DFT results

formula & space group & system & functional & remark & energy relative to the P3m1 order [meV/atom] \\
\hline
ordered WS0.5Se1.5 & P-6m2 & P-6m2-ordered, unlike-pair fraction 20% & WC & doubtful: it includes the strain energy of another functional's geometry & 0.886 \\